Calculations on orthorhombic CoNiGeSi in Pmn2₁, orthorhombic with DFT-LDA (remark: doubtful: it includes the strain energy of another functional's geometry) yield a formation energy of -0.39 eV/atom.